Relaxed structures from a DFT study of an Al vacancy near the interface of pseudomorphic Al0.5Ga0.5N on GaN(0001)

They can include metastable forms and reference structures, such as a clean host or a free molecule. Learned potentials proposed many of the starting structures, and made any amorphous part.

A periodic cell (Al39Ga120N160, charge +3), relaxed in HSE06:
319
Lattice="12.7344 0 0 0 11.0283 0 0 0 25.6158" pbc="T T T"
N 3.168 1.84 0.68
N 6.353 1.842 0.729
N 9.537 1.84 0.687
N 12.728 1.842 0.726
N 1.581 4.596 0.682
N 4.763 4.598 0.729
N 7.944 4.597 0.69
N 11.135 4.599 0.732
N 3.174 7.359 0.734
N 6.353 7.356 0.688
N 9.542 7.357 0.733
N 12.723 7.356 0.689
N 1.583 10.118 0.727
N 4.761 10.116 0.682
N 7.948 10.114 0.733
N 11.131 10.113 0.687
Ga 4.757 0.921 1.349
Ga 11.127 0.921 1.347
Ga 3.167 3.675 1.348
Ga 9.535 3.677 1.346
Ga 1.577 6.432 1.347
Ga 7.943 6.435 1.348
Ga 6.349 9.192 1.347
Ga 12.72 9.193 1.347
Ga 1.586 0.927 1.363
Ga 7.951 0.926 1.36
Ga 6.359 3.682 1.361
Ga 12.731 3.682 1.359
Ga 4.77 6.438 1.36
Ga 11.137 6.44 1.36
Ga 3.178 9.2 1.361
Ga 9.545 9.197 1.359
N 1.59 0.924 3.313
N 4.766 0.922 3.305
N 7.954 0.924 3.31
N 11.138 0.922 3.302
N -0.001 3.678 3.311
N 3.176 3.675 3.304
N 6.362 3.679 3.313
N 9.544 3.678 3.3
N 1.585 6.432 3.302
N 4.772 6.434 3.31
N 7.952 6.435 3.302
N 11.14 6.437 3.309
N 3.18 9.196 3.312
N 6.358 9.193 3.303
N 9.548 9.194 3.308
N 12.73 9.193 3.302
Ga 3.18 1.841 3.947
Ga 6.361 1.839 3.94
Ga 9.548 1.842 3.937
Ga 12.73 1.839 3.941
Ga 1.59 4.596 3.943
Ga 4.768 4.595 3.94
Ga 7.957 4.598 3.937
Ga 11.137 4.597 3.934
Ga 3.178 7.354 3.933
Ga 6.364 7.355 3.936
Ga 9.546 7.354 3.935
Ga 12.731 7.355 3.937
Ga 1.586 10.113 3.94
Ga 4.772 10.114 3.943
Ga 7.955 10.111 3.934
Ga 11.139 10.113 3.937
N 0.005 1.837 5.904
N 3.186 1.84 5.912
N 6.366 1.836 5.905
N 9.554 1.84 5.896
N 1.597 4.594 5.906
N 4.772 4.593 5.905
N 7.963 4.596 5.896
N 11.144 4.595 5.894
N 0.001 7.353 5.895
N 3.184 7.353 5.892
N 6.37 7.353 5.894
N 9.553 7.353 5.895
N 1.592 10.114 5.904
N 4.778 10.115 5.906
N 7.963 10.11 5.893
N 11.144 10.111 5.894
Ga 1.595 0.921 6.535
Ga 4.776 0.922 6.534
Ga 7.966 0.918 6.519
Ga 11.143 0.918 6.52
Ga 3.185 3.675 6.536
Ga 6.373 3.678 6.518
Ga 9.555 3.676 6.522
Ga 12.733 3.678 6.521
Ga 1.593 6.437 6.518
Ga 4.777 6.437 6.516
Ga 7.963 6.435 6.519
Ga 11.143 6.433 6.521
Ga 3.185 9.189 6.516
Ga 6.374 9.19 6.516
Ga 9.554 9.19 6.521
Ga 12.732 9.191 6.519
N 1.606 0.922 8.523
N 4.778 0.924 8.522
N 7.974 0.917 8.486
N 11.151 0.918 8.483
N 0.003 3.676 8.488
N 3.189 3.669 8.525
N 6.38 3.678 8.485
N 9.561 3.673 8.488
N 1.597 6.435 8.482
N 4.784 6.436 8.482
N 7.969 6.433 8.482
N 11.148 6.43 8.487
N 0.001 9.19 8.481
N 3.191 9.185 8.481
N 6.382 9.189 8.479
N 9.561 9.191 8.488
Ga 3.192 1.836 9.136
Ga 6.394 1.843 9.094
Ga 9.566 1.837 9.109
Ga 12.729 1.842 9.103
Ga 1.584 4.605 9.098
Ga 4.796 4.604 9.094
Ga 7.975 4.598 9.102
Ga 11.147 4.595 9.113
Ga 3.189 7.347 9.103
Ga 0.003 7.353 9.102
Ga 6.382 7.352 9.098
Ga 9.559 7.353 9.107
Ga 1.595 10.091 9.096
Ga 4.788 10.091 9.089
Ga 7.971 10.107 9.107
Ga 11.15 10.112 9.111
N 6.41 1.843 11.069
N 9.58 1.838 11.084
N 12.73 1.843 11.076
N 1.582 4.61 11.072
N 4.804 4.607 11.067
N 7.98 4.595 11.071
N 11.155 4.588 11.088
N 3.192 7.343 11.072
N 6.39 7.349 11.066
N 0.005 7.351 11.067
N 9.562 7.352 11.077
N 1.596 10.077 11.061
N 4.799 10.082 11.055
N 7.975 10.108 11.079
N 11.158 10.12 11.081
N 3.202 1.835 11.257
Ga 1.525 0.857 11.65
Ga 4.875 0.865 11.633
Ga 3.192 3.768 11.64
Ga 8.001 0.914 11.693
Ga 11.155 0.918 11.726
Ga 0.005 3.673 11.708
Ga 6.395 3.683 11.682
Ga 9.562 3.674 11.706
Ga 7.977 6.429 11.697
Ga 11.152 6.432 11.691
Ga 1.59 6.452 11.702
Ga 4.797 6.451 11.684
Ga 3.196 9.18 11.688
Ga 6.396 9.175 11.695
Ga 9.571 9.19 11.694
Ga 12.73 9.176 11.711
N 1.632 0.901 13.644
Al 3.208 1.83 13.555
N 3.241 9.202 13.636
N 4.795 0.888 13.661
N 8.027 0.938 13.664
N 11.174 0.918 13.734
N 0.051 3.674 13.695
N 3.166 3.678 13.671
N 6.412 3.69 13.653
N 9.535 3.654 13.686
N 1.571 6.42 13.681
N 4.822 6.448 13.65
N 7.945 6.41 13.675
N 11.182 6.442 13.653
N 6.361 9.17 13.674
N 9.602 9.213 13.66
N 12.708 9.168 13.67
Ga 6.407 1.842 14.229
Al 1.596 4.609 14.235
Ga 4.802 4.6 14.23
Al 7.977 4.596 14.248
Al 6.389 7.347 14.232
Al 12.733 7.356 14.249
Al 4.789 10.09 14.22
Ga 0.09 1.824 14.296
Al 9.591 1.842 14.26
Ga 11.148 4.598 14.258
Ga 3.2 7.357 14.257
Ga 9.566 7.354 14.256
Ga 1.614 10.076 14.327
Ga 7.984 10.106 14.257
Al 11.167 10.106 14.26
N 1.544 4.617 16.149
N 6.361 7.322 16.138
N 4.76 10.06 16.134
N 9.574 1.822 16.168
N 6.425 1.853 16.21
N 4.82 4.604 16.211
N 7.927 4.565 16.154
N 11.154 4.61 16.228
N 3.25 7.331 16.229
N 12.662 7.307 16.15
N 9.571 7.372 16.223
N 1.628 9.926 16.193
N 7.997 10.13 16.229
N 11.118 10.096 16.169
N 0.16 1.868 16.411
Al 8.029 0.915 16.788
Al 6.388 3.679 16.799
Ga 9.539 3.672 16.81
Al 12.717 3.808 16.841
Ga 7.967 6.418 16.797
Al 11.12 6.443 16.79
Ga 1.561 6.526 16.785
Al 4.821 6.466 16.783
Ga 6.408 9.138 16.791
Ga 0.017 9.186 16.76
Al 3.162 9.176 16.763
Al 9.563 9.187 16.794
Ga 5.088 0.709 16.872
Ga 11.128 0.866 16.857
Ga 3.159 4.052 16.89
N 1.392 1.618 17.018
N 1.458 1.419 18.261
N 4.703 0.909 18.706
N 7.958 0.945 18.679
N 3.147 3.726 18.743
N 6.387 3.7 18.685
N 12.717 3.777 18.711
N 4.818 6.457 18.677
N 11.133 6.466 18.685
N 3.217 9.202 18.679
N 6.316 9.184 18.747
N 9.563 9.22 18.689
N 11.049 0.898 18.787
N 9.493 3.662 18.765
N 1.544 6.441 18.751
N 7.911 6.422 18.755
N 12.658 9.16 18.75
Al 3.196 1.913 19.246
Ga 12.565 1.942 19.348
Al 7.94 4.608 19.343
Ga 3.206 7.318 19.341
Al 12.675 7.323 19.336
Al 6.362 7.361 19.342
Ga 9.528 7.373 19.346
Ga 7.952 10.119 19.342
Al 9.49 1.848 19.354
Ga 6.382 1.873 19.357
Al 1.539 4.64 19.368
Ga 4.82 4.633 19.368
Ga 11.083 4.645 19.363
Ga 1.573 9.781 19.396
Al 4.752 10.088 19.35
Al 11.1 10.101 19.357
N 3.098 1.816 21.115
N 9.484 1.826 21.231
N 1.536 4.589 21.229
N 7.899 4.581 21.224
N 6.312 7.341 21.222
N 12.679 7.337 21.22
N 4.721 10.1 21.215
N 11.083 10.094 21.233
N 0.007 1.865 21.257
N 6.364 1.861 21.286
N 4.785 4.617 21.296
N 11.145 4.622 21.303
N 3.199 7.377 21.286
N 9.559 7.378 21.296
N 1.602 10.132 21.256
N 7.967 10.136 21.29
Al 1.569 0.935 21.846
Ga 4.73 0.921 21.859
Al 7.939 0.924 21.886
Ga 11.096 0.915 21.883
Ga 3.147 3.675 21.864
Al 6.357 3.688 21.887
Ga 9.512 3.679 21.89
Al 12.714 3.697 21.881
Ga 1.562 6.442 21.889
Al 4.768 6.446 21.888
Ga 7.929 6.434 21.883
Al 11.121 6.445 21.888
Al 3.191 9.194 21.886
Ga 6.345 9.19 21.882
Al 9.528 9.197 21.885
Ga 12.675 9.18 21.894
N 1.611 0.944 23.727
N 4.713 0.909 23.801
N 7.972 0.945 23.765
N 11.093 0.907 23.82
N 0.018 3.699 23.757
N 3.132 3.652 23.803
N 6.385 3.701 23.764
N 9.498 3.663 23.83
N 1.543 6.419 23.826
N 7.907 6.419 23.826
N 4.793 6.458 23.765
N 11.163 6.461 23.768
N 3.2 9.217 23.757
N 6.313 9.178 23.823
N 9.568 9.218 23.766
N 12.687 9.178 23.824
Al 3.159 1.839 24.408
Ga 6.351 1.847 24.405
Al 9.527 1.842 24.415
Ga 12.725 1.846 24.402
Al 1.572 4.595 24.408
Ga 4.763 4.6 24.404
Al 7.938 4.599 24.418
Ga 11.131 4.604 24.408
Ga 3.174 7.36 24.412
Al 6.348 7.355 24.416
Ga 9.539 7.361 24.409
Al 12.715 7.353 24.419
Ga 1.582 10.122 24.405
Al 4.755 10.116 24.409
Ga 7.947 10.118 24.41
Al 11.119 10.114 24.416

A periodic cell (Al39Ga120N160, charge +3), relaxed in HSE06:
319
Lattice="12.7344 0 0 0 11.0283 0 0 0 25.6158" pbc="T T T"
N 3.168 1.84 0.68
N 6.353 1.842 0.729
N 9.537 1.84 0.688
N 12.728 1.842 0.726
N 1.581 4.597 0.682
N 4.763 4.598 0.729
N 7.944 4.598 0.691
N 11.136 4.599 0.732
N 3.175 7.36 0.734
N 6.353 7.356 0.689
N 9.542 7.357 0.733
N 12.723 7.356 0.69
N 1.583 10.118 0.727
N 4.761 10.116 0.682
N 7.948 10.115 0.734
N 11.131 10.113 0.687
Ga 4.757 0.921 1.349
Ga 11.128 0.921 1.347
Ga 3.167 3.675 1.349
Ga 9.535 3.677 1.347
Ga 1.577 6.433 1.348
Ga 7.943 6.435 1.348
Ga 6.349 9.193 1.347
Ga 12.72 9.193 1.348
Ga 1.587 0.927 1.364
Ga 7.952 0.927 1.36
Ga 6.36 3.682 1.361
Ga 12.731 3.682 1.36
Ga 4.77 6.439 1.36
Ga 11.137 6.44 1.36
Ga 3.179 9.2 1.361
Ga 9.545 9.197 1.36
N 1.59 0.924 3.313
N 4.766 0.922 3.305
N 7.954 0.924 3.311
N 11.138 0.922 3.302
N -0.001 3.679 3.312
N 3.176 3.675 3.305
N 6.362 3.679 3.313
N 9.545 3.678 3.301
N 1.585 6.432 3.303
N 4.772 6.434 3.311
N 7.953 6.435 3.302
N 11.14 6.437 3.309
N 3.18 9.196 3.312
N 6.358 9.194 3.303
N 9.548 9.195 3.309
N 12.73 9.193 3.303
Ga 3.18 1.841 3.947
Ga 6.361 1.839 3.941
Ga 9.548 1.842 3.938
Ga 12.73 1.84 3.941
Ga 1.59 4.597 3.944
Ga 4.768 4.596 3.94
Ga 7.957 4.598 3.938
Ga 11.137 4.597 3.935
Ga 3.178 7.354 3.933
Ga 6.364 7.355 3.937
Ga 9.546 7.355 3.936
Ga 12.731 7.355 3.938
Ga 1.586 10.113 3.941
Ga 4.772 10.115 3.943
Ga 7.955 10.112 3.934
Ga 11.139 10.113 3.938
N 0.005 1.838 5.905
N 3.186 1.84 5.913
N 6.366 1.837 5.906
N 9.554 1.84 5.896
N 1.597 4.594 5.907
N 4.773 4.593 5.905
N 7.963 4.596 5.897
N 11.144 4.596 5.895
N 0.001 7.353 5.896
N 3.184 7.353 5.892
N 6.37 7.353 5.895
N 9.553 7.354 5.895
N 1.592 10.115 5.904
N 4.778 10.115 5.906
N 7.963 10.11 5.894
N 11.144 10.111 5.895
Ga 1.595 0.922 6.535
Ga 4.776 0.922 6.535
Ga 7.966 0.918 6.519
Ga 11.144 0.919 6.52
Ga 3.185 3.675 6.537
Ga 6.373 3.679 6.518
Ga 9.555 3.677 6.523
Ga 12.733 3.678 6.521
Ga 1.593 6.437 6.518
Ga 4.777 6.437 6.516
Ga 7.963 6.435 6.519
Ga 11.143 6.433 6.521
Ga 3.185 9.189 6.517
Ga 6.374 9.191 6.517
Ga 9.554 9.191 6.521
Ga 12.732 9.191 6.519
N 1.606 0.922 8.524
N 4.778 0.924 8.522
N 7.974 0.917 8.487
N 11.151 0.918 8.484
N 0.003 3.677 8.488
N 3.189 3.669 8.525
N 6.38 3.678 8.486
N 9.561 3.673 8.489
N 1.597 6.435 8.482
N 4.784 6.436 8.482
N 7.97 6.433 8.483
N 11.148 6.43 8.488
N 0.001 9.19 8.481
N 3.191 9.185 8.482
N 6.382 9.19 8.48
N 9.561 9.191 8.488
Ga 3.192 1.837 9.136
Ga 6.394 1.843 9.095
Ga 9.566 1.838 9.11
Ga 12.729 1.843 9.103
Ga 1.584 4.605 9.099
Ga 4.796 4.604 9.094
Ga 7.976 4.598 9.103
Ga 11.147 4.596 9.113
Ga 3.189 7.348 9.103
Ga 0.003 7.353 9.103
Ga 6.382 7.352 9.099
Ga 9.559 7.353 9.107
Ga 1.595 10.091 9.096
Ga 4.788 10.092 9.089
Ga 7.971 10.107 9.107
Ga 11.15 10.112 9.111
N 6.41 1.843 11.069
N 9.58 1.839 11.084
N 12.731 1.843 11.076
N 1.582 4.611 11.073
N 4.804 4.608 11.068
N 7.98 4.595 11.071
N 11.155 4.589 11.088
N 3.192 7.344 11.072
N 6.39 7.349 11.066
N 0.005 7.351 11.067
N 9.562 7.353 11.077
N 1.596 10.077 11.061
N 4.799 10.082 11.055
N 7.975 10.109 11.079
N 11.158 10.121 11.081
N 3.202 1.835 11.257
Ga 4.875 0.865 11.633
Ga 3.192 3.768 11.64
Ga 1.525 0.857 11.65
Ga 8.001 0.914 11.693
Ga 11.155 0.918 11.726
Ga 0.005 3.673 11.708
Ga 6.395 3.683 11.683
Ga 9.563 3.674 11.706
Ga 7.977 6.43 11.698
Ga 11.152 6.432 11.691
Ga 1.59 6.452 11.702
Ga 4.797 6.452 11.685
Ga 3.196 9.18 11.688
Ga 6.396 9.175 11.696
Ga 9.571 9.19 11.694
Ga 12.73 9.176 11.711
N 1.632 0.901 13.644
Al 3.208 1.831 13.555
N 3.241 9.203 13.636
N 4.795 0.888 13.661
N 8.027 0.938 13.664
N 11.175 0.919 13.735
N 0.051 3.674 13.696
N 3.166 3.679 13.671
N 6.412 3.691 13.654
N 9.535 3.654 13.686
N 1.572 6.42 13.681
N 4.822 6.448 13.651
N 7.945 6.41 13.675
N 11.182 6.442 13.653
N 6.361 9.171 13.675
N 9.602 9.213 13.661
N 12.708 9.168 13.671
Ga 6.407 1.842 14.23
Al 1.596 4.609 14.236
Ga 4.802 4.601 14.231
Al 7.977 4.596 14.248
Al 6.389 7.347 14.232
Al -0.001 7.356 14.25
Al 4.789 10.09 14.22
Ga 0.09 1.825 14.297
Al 9.591 1.842 14.261
Ga 11.148 4.598 14.259
Ga 3.201 7.358 14.258
Ga 9.566 7.355 14.256
Ga 1.614 10.077 14.328
Ga 7.984 10.106 14.257
Al 11.167 10.106 14.261
N 1.544 4.618 16.149
N 6.361 7.323 16.138
N 4.76 10.061 16.134
N 9.574 1.823 16.169
N 6.425 1.854 16.211
N 4.82 4.604 16.211
N 7.927 4.566 16.154
N 11.154 4.611 16.228
N 3.251 7.332 16.229
N 12.662 7.308 16.151
N 9.571 7.372 16.224
N 1.628 9.926 16.193
N 7.998 10.13 16.23
N 11.118 10.096 16.169
N 0.16 1.869 16.411
Al 8.03 0.915 16.788
Al 6.388 3.679 16.8
Ga 9.539 3.673 16.81
Al 12.717 3.808 16.841
Ga 7.967 6.419 16.797
Al 11.12 6.444 16.79
Ga 1.562 6.526 16.785
Al 4.821 6.466 16.783
Ga 6.408 9.139 16.792
Ga 0.017 9.187 16.761
Al 3.162 9.177 16.764
Al 9.563 9.187 16.794
Ga 5.088 0.71 16.873
Ga 11.128 0.866 16.858
Ga 3.159 4.052 16.89
N 1.393 1.618 17.018
N 1.458 1.42 18.262
N 4.703 0.91 18.707
N 7.958 0.946 18.679
N 3.148 3.727 18.744
N 6.387 3.7 18.685
N 12.718 3.777 18.711
N 4.818 6.457 18.678
N 11.133 6.466 18.686
N 3.217 9.203 18.679
N 6.316 9.185 18.747
N 9.563 9.22 18.69
N 11.049 0.899 18.787
N 9.493 3.662 18.765
N 1.544 6.442 18.751
N 7.911 6.422 18.755
N 12.658 9.161 18.751
Al 3.196 1.913 19.246
Ga 12.565 1.942 19.348
Al 7.94 4.608 19.343
Ga 3.206 7.318 19.341
Al 12.676 7.323 19.337
Al 6.362 7.361 19.343
Ga 9.529 7.374 19.346
Ga 7.952 10.12 19.343
Al 9.49 1.849 19.355
Ga 6.382 1.873 19.357
Al 1.539 4.641 19.369
Ga 4.82 4.634 19.369
Ga 11.083 4.645 19.364
Ga 1.573 9.781 19.397
Al 4.752 10.089 19.351
Al 11.1 10.102 19.358
N 3.098 1.816 21.116
N 9.485 1.826 21.231
N 1.536 4.589 21.229
N 7.899 4.582 21.224
N 6.312 7.341 21.223
N 12.679 7.337 21.22
N 4.721 10.101 21.215
N 11.083 10.094 21.233
N 0.007 1.865 21.258
N 6.364 1.861 21.287
N 4.785 4.617 21.297
N 11.145 4.623 21.304
N 3.199 7.377 21.286
N 9.559 7.378 21.296
N 1.602 10.132 21.256
N 7.967 10.136 21.29
Al 1.569 0.935 21.846
Ga 4.73 0.922 21.86
Al 7.939 0.924 21.886
Ga 11.096 0.915 21.883
Ga 3.147 3.675 21.864
Al 6.357 3.688 21.888
Ga 9.512 3.679 21.89
Al 12.714 3.698 21.881
Ga 1.562 6.443 21.889
Al 4.768 6.446 21.888
Ga 7.929 6.434 21.884
Al 11.121 6.446 21.889
Al 3.191 9.194 21.887
Ga 6.345 9.19 21.882
Al 9.528 9.197 21.885
Ga 12.675 9.18 21.895
N 1.611 0.944 23.727
N 4.713 0.909 23.801
N 7.972 0.946 23.765
N 11.093 0.907 23.821
N 0.018 3.699 23.758
N 3.132 3.652 23.804
N 6.385 3.701 23.765
N 9.498 3.663 23.83
N 1.543 6.42 23.826
N 7.907 6.42 23.827
N 4.793 6.458 23.766
N 11.163 6.462 23.768
N 3.2 9.218 23.757
N 6.314 9.178 23.823
N 9.568 9.218 23.766
N 12.687 9.178 23.825
Al 3.159 1.839 24.408
Ga 6.351 1.847 24.405
Al 9.527 1.843 24.415
Ga 12.725 1.846 24.403
Al 1.572 4.595 24.409
Ga 4.764 4.601 24.405
Al 7.938 4.6 24.418
Ga 11.131 4.604 24.409
Ga 3.175 7.36 24.412
Al 6.348 7.356 24.416
Ga 9.539 7.362 24.41
Al 12.715 7.353 24.42
Ga 1.582 10.123 24.405
Al 4.755 10.116 24.41
Ga 7.947 10.119 24.41
Al 11.119 10.114 24.416

A periodic cell (Al39Ga120N160, charge +2, net moment 1 μB), relaxed in HSE06:
319
Lattice="12.7344 0 0 0 11.0283 0 0 0 25.6158" pbc="T T T"
N 3.168 1.848 0.68
N 6.353 1.849 0.728
N 9.536 1.847 0.686
N 12.726 1.85 0.725
N 1.58 4.606 0.681
N 4.763 4.607 0.727
N 7.943 4.605 0.688
N 11.134 4.608 0.73
N 3.174 7.37 0.723
N 6.352 7.363 0.684
N 9.54 7.364 0.729
N 12.722 7.366 0.679
N 1.582 10.125 0.721
N 4.758 10.122 0.674
N 7.947 10.121 0.729
N 11.131 10.119 0.678
Ga 4.756 0.926 1.34
Ga 11.127 0.926 1.337
Ga 3.166 3.683 1.341
Ga 9.534 3.684 1.34
Ga 1.576 6.443 1.335
Ga 7.942 6.442 1.34
Ga 6.347 9.2 1.337
Ga 9.545 9.204 1.349
Ga 12.719 9.2 1.338
Ga 1.585 0.933 1.354
Ga 7.95 0.933 1.353
Ga 6.358 3.689 1.355
Ga 12.73 3.69 1.352
Ga 4.767 6.448 1.35
Ga 11.138 6.449 1.351
Ga 3.176 9.207 1.351
N 1.589 0.927 3.309
N 4.766 0.925 3.301
N 7.954 0.927 3.307
N 11.137 0.925 3.297
N 3.176 3.679 3.301
N 6.362 3.682 3.31
N 9.544 3.681 3.298
N 12.732 3.682 3.308
N 1.585 6.437 3.296
N 4.771 6.438 3.305
N 7.952 6.438 3.298
N 11.14 6.441 3.304
N 3.18 9.2 3.307
N 6.357 9.197 3.297
N 9.548 9.198 3.303
N 12.729 9.197 3.297
Ga 3.179 1.844 3.941
Ga 6.36 1.842 3.935
Ga 9.548 1.845 3.933
Ga 12.73 1.843 3.934
Ga 1.589 4.601 3.937
Ga 4.768 4.599 3.935
Ga 7.956 4.601 3.933
Ga 11.137 4.601 3.929
Ga 3.177 7.357 3.927
Ga 6.363 7.358 3.931
Ga 9.546 7.358 3.929
Ga 12.731 7.358 3.932
Ga 1.585 10.116 3.934
Ga 4.771 10.117 3.938
Ga 7.954 10.114 3.928
Ga 11.139 10.116 3.932
N 0.004 1.837 5.9
N 3.185 1.839 5.908
N 6.366 1.836 5.902
N 9.554 1.84 5.893
N 1.596 4.594 5.902
N 4.772 4.593 5.901
N 7.963 4.595 5.894
N 11.144 4.595 5.891
N 0.001 7.353 5.892
N 3.184 7.353 5.889
N 6.369 7.352 5.891
N 9.553 7.353 5.891
N 1.592 10.114 5.9
N 4.778 10.114 5.902
N 7.962 10.11 5.89
N 11.143 10.111 5.891
Ga 1.595 0.92 6.532
Ga 4.776 0.922 6.532
Ga 7.966 0.917 6.518
Ga 11.144 0.918 6.518
Ga 3.184 3.674 6.534
Ga 6.372 3.678 6.517
Ga 9.555 3.676 6.522
Ga 12.733 3.677 6.519
Ga 1.593 6.435 6.517
Ga 4.777 6.436 6.514
Ga 7.963 6.434 6.518
Ga 11.143 6.432 6.52
Ga 3.184 9.188 6.514
Ga 6.374 9.19 6.515
Ga 9.554 9.19 6.52
Ga 12.732 9.19 6.517
N 1.606 0.918 8.517
N 4.779 0.92 8.517
N 7.975 0.913 8.485
N 11.151 0.914 8.481
N 0.003 3.671 8.486
N 3.189 3.664 8.52
N 6.38 3.674 8.484
N 9.562 3.669 8.488
N 1.597 6.429 8.48
N 4.784 6.431 8.48
N 7.97 6.428 8.481
N 11.148 6.424 8.486
N 0.001 9.185 8.479
N 3.191 9.181 8.479
N 6.382 9.184 8.477
N 9.561 9.186 8.486
Ga 3.191 1.831 9.138
Ga 6.393 1.838 9.097
Ga 9.568 1.833 9.114
Ga 12.73 1.837 9.106
Ga 1.584 4.598 9.102
Ga 4.795 4.598 9.096
Ga 7.976 4.593 9.106
Ga 11.148 4.589 9.117
Ga 0.003 7.347 9.104
Ga 3.189 7.342 9.104
Ga 6.381 7.346 9.101
Ga 9.559 7.348 9.11
Ga 1.595 10.088 9.098
Ga 4.788 10.088 9.09
Ga 7.971 10.103 9.109
Ga 11.15 10.108 9.113
N 6.41 1.835 11.069
N 9.582 1.83 11.086
N 12.733 1.832 11.075
N 1.582 4.598 11.074
N 4.803 4.597 11.068
N 7.981 4.586 11.073
N 11.158 4.577 11.09
N 0.005 7.341 11.065
N 3.192 7.334 11.07
N 6.389 7.34 11.066
N 9.563 7.343 11.076
N 1.596 10.071 11.06
N 4.8 10.076 11.054
N 7.975 10.101 11.078
N 11.157 10.114 11.079
N 3.201 1.826 11.236
Ga 4.87 0.861 11.637
Ga 3.192 3.752 11.648
Ga 1.529 0.851 11.66
Ga 8.002 0.907 11.7
Ga 11.16 0.911 11.738
Ga 0.007 3.658 11.723
Ga 6.394 3.675 11.69
Ga 9.565 3.665 11.716
Ga 1.59 6.441 11.707
Ga 4.796 6.44 11.691
Ga 7.977 6.421 11.705
Ga 11.153 6.421 11.698
Ga 3.197 9.171 11.69
Ga 6.395 9.167 11.7
Ga 9.572 9.181 11.699
Ga 12.73 9.167 11.713
N 1.635 0.887 13.649
Al 3.208 1.818 13.593
N 3.245 9.19 13.632
N 4.796 0.88 13.66
N 8.03 0.928 13.667
N 11.18 0.908 13.738
N 9.537 3.643 13.692
N 0.054 3.651 13.705
N 3.166 3.664 13.673
N 6.412 3.681 13.657
N 1.572 6.407 13.679
N 4.822 6.433 13.652
N 7.945 6.399 13.678
N 11.182 6.426 13.655
N 6.361 9.159 13.675
N 9.601 9.2 13.659
N 12.705 9.154 13.665
Ga 6.411 1.832 14.242
Al 1.594 4.597 14.25
Ga 4.8 4.588 14.249
Al 6.386 7.335 14.242
Al 4.789 10.08 14.225
Al 9.597 1.83 14.275
Al 7.979 4.584 14.258
Ga 11.156 4.581 14.28
Al -0.001 7.343 14.257
Ga 3.2 7.346 14.267
Ga 9.569 7.341 14.267
Ga 1.613 10.057 14.331
Ga 7.985 10.095 14.266
Al 11.167 10.095 14.268
Ga 0.101 1.802 14.352
N 6.353 7.308 16.144
N 12.661 7.288 16.148
N 4.76 10.06 16.13
N 6.426 1.842 16.217
N 9.585 1.808 16.177
N 1.543 4.605 16.151
N 4.802 4.575 16.223
N 7.926 4.554 16.16
N 11.169 4.588 16.243
N 3.251 7.318 16.227
N 9.574 7.357 16.229
N 1.623 9.88 16.182
N 7.995 10.119 16.232
N 11.111 10.082 16.165
N 0.183 1.839 16.459
Al 8.036 0.907 16.798
Al 6.383 3.669 16.81
Ga 9.547 3.66 16.82
Al 4.808 6.445 16.798
Ga 7.965 6.41 16.805
Al 11.13 6.424 16.803
Ga 1.562 6.507 16.792
Ga 6.401 9.131 16.797
Ga 0.004 9.167 16.769
Al 3.165 9.165 16.772
Al 9.565 9.178 16.8
Ga 5.075 0.708 16.889
Ga 11.17 0.857 16.867
Al 0.005 3.747 16.86
Ga 3.132 3.981 16.904
N 1.458 1.548 17.081
N 1.479 1.151 18.446
N 4.699 0.922 18.719
N 7.96 0.951 18.686
N 6.383 3.707 18.692
N 12.73 3.763 18.728
N 4.801 6.466 18.688
N 11.148 6.474 18.695
N 3.203 9.235 18.67
N 6.313 9.188 18.748
N 9.559 9.222 18.692
N 12.661 9.187 18.741
N 11.061 0.91 18.797
N 3.135 3.712 18.763
N 9.496 3.669 18.772
N 1.543 6.445 18.751
N 7.909 6.425 18.76
Ga 1.552 10.124 19.203
Al 3.134 1.886 19.265
Al 7.94 4.61 19.345
Ga 3.174 7.377 19.333
Al 6.351 7.363 19.341
Ga 9.537 7.375 19.345
Al 12.7 7.372 19.332
Al 4.738 10.095 19.342
Ga 7.95 10.123 19.343
Al 11.106 10.11 19.348
Ga 6.372 1.875 19.359
Al 9.504 1.852 19.355
Ga 12.627 1.92 19.36
Al 1.539 4.646 19.373
Ga 4.799 4.636 19.368
Ga 11.104 4.645 19.363
N 3.105 1.833 21.147
N 9.483 1.837 21.235
N 1.536 4.601 21.238
N 7.898 4.591 21.228
N 6.311 7.351 21.223
N 12.681 7.354 21.219
N 4.722 10.114 21.211
N 11.08 10.105 21.228
N 1.598 10.183 21.192
N 0.001 1.882 21.286
N 6.365 1.872 21.292
N 4.783 4.63 21.3
N 11.145 4.636 21.309
N 3.194 7.396 21.282
N 9.557 7.387 21.297
N 7.965 10.144 21.293
Al 1.567 0.945 21.85
Al 3.156 9.227 21.837
Ga 12.71 9.215 21.843
Ga 4.727 0.933 21.857
Al 7.938 0.934 21.881
Ga 11.099 0.926 21.876
Ga 3.147 3.684 21.864
Al 6.353 3.699 21.884
Ga 9.514 3.689 21.885
Al 12.713 3.708 21.882
Ga 7.928 6.445 21.877
Ga 1.561 6.46 21.877
Al 4.759 6.463 21.876
Al 11.127 6.463 21.879
Ga 6.337 9.201 21.874
Al 9.533 9.208 21.877
N 1.61 0.957 23.737
N 3.192 9.234 23.731
N 4.714 0.919 23.804
N 11.091 0.917 23.822
N 7.971 0.955 23.765
N 0.017 3.713 23.764
N 3.131 3.666 23.81
N 6.383 3.711 23.765
N 9.498 3.673 23.831
N 1.543 6.432 23.822
N 7.906 6.429 23.826
N 4.79 6.471 23.761
N 11.162 6.473 23.765
N 6.311 9.187 23.82
N 9.566 9.227 23.764
N 12.691 9.193 23.8
Al 3.158 1.85 24.403
Ga 6.35 1.855 24.398
Al 9.527 1.851 24.409
Ga 12.723 1.857 24.395
Al 1.572 4.609 24.403
Ga 4.761 4.614 24.397
Al 7.937 4.609 24.411
Ga 11.13 4.617 24.401
Ga 3.171 7.38 24.391
Al 6.345 7.365 24.407
Ga 9.539 7.371 24.4
Al 12.716 7.372 24.4
Ga 1.579 10.132 24.391
Al 4.747 10.124 24.393
Ga 7.945 10.127 24.401
Al 11.125 10.122 24.398
